Calculated properties

PBEsol+U+V (U and V by linear response) predicts that Mg2MnSbN [P4/mmm] (element: Mn) has a PBEsol+U+V band gap of 0.63 eV. PBEsol+U+V (U and V by linear response) predicts that FeSe [P4/nmm] (element: Fe) has a PBEsol+U+V band gap of 1.91 eV.